First-principles data

[HSE06@PBE] SnSiO4 (space group P-421m), (100) surface, 9.1 Å film: calculated band gap Eg = 3.6 eV
[PBE+D3(BJ)] Nb2WMoS8 (space group Cm): a = 11.86 Å, cell parameter along the b axis = 3.231 Å, length of lattice vector c = 11.22 Å, density = 5.649 g cm⁻³, nearest-neighbor distance averaged over all atoms = 2.416 Å, ∠(a, c) of the conventional cell = 99.07 degrees
[rSCAN] wurtzite CdSe (space group P63mc), (10-10) surface, 14.9 Å film: calculated band gap Eg = 1.4 eV; vs measured: bulk CdSe (P63mc): band gap = 1.74 eV (300 K)
[PBEsol] Na4TeSeO6 (space group P3) (remark: doubtful): mh* (harmonic average over directions) = 4.771 m_0
[r²SCAN] HfTiSi2(010) slab (space group Pmc21), 15.3 Å thin film: work function Φ = 4.0 eV
[SevenNet-l3i5+D3(BJ) (machine-learned potential)] Na2TaNbO6 (space group R3): Debye temperature (elastic) = 447.4 K
[r²SCAN] Ca2CuGe (space group Amm2): density of states within about 0.4 eV of the Fermi energy = 0.519 states/eV per atom
[PBE] nickel monoaluminide(11-20) slab (space group R-3m), 4.1 Å thin film: specific surface energy = 1.8 J/m²